Calculated properties

Task: estimate the r2SCAN+D3(BJ)-ATM result for CaB₂S₄ (Cccm, orthorhombic).
Answer: me* 0.57 m_e